compound  case  functional  remark  energy referenced to oxygen adsorbed on the surface [eV]
interstitial oxygen just below the silicon-terminated (111) surface of C54-phase TiSi2  axes a < b < c, the most weakly bound atom of an adsorbed layer of 10.3 O atoms/nm² (7 per cell), with the others left on the surface, most stable site up to 2.15 Å deep  RPBE on rescaled rev-vdW-DF2 geometries  the same calculation in rev-vdW-DF2 missed its lab check on pure metals; the clean surface is partly reconstructed; metastable, as a structure with another adatom moved lies lower; reference state: metastable, as a structure with one of the layer's atoms under the surface lies lower  0.82
interstitial O in the Cu(111) subsurface  the most weakly bound atom of an adsorbed layer of 15.8 O atoms/nm² (8 per cell), with the others left on the surface, most stable site 2.15 to 4.3 Å deep  r2SCAN+rVV10 on rescaled rev-vdW-DF2 geometries  the same calculation in rev-vdW-DF2 missed its lab check on pure metals; metastable, as a structure with a displaced host atom lies over 1 eV lower; reference state: magnetic, but relaxed without spin; reference state: metastable, as a structure with a displaced host atom lies over 1 eV lower  -1.85